With GGA-PBE, we obtain for Ge3 Si4 Sn1 [Pm] ((100) plane strained biaxially by +0.75%) a volume of 24 Å³/atom. With DFT-LDA, we obtain for As8 Ge3 Sn3 [R-3m] a calculated band gap of 0.0 eV. With DFT-LDA, we obtain for rocksalt ScN an energy of formation of -2.4 eV/atom. In the lab, it shows a formation enthalpy of -285 kJ/mol (298 K). Calculations on W3MoO12 [Pmm2] (+0.8% biaxial strain in the (001) plane) with GGA-PBEsol yield an energy relative to the unstrained cell of 2.460 meV/atom and a mean in-plane stress, positive in tension of 3.538 GPa.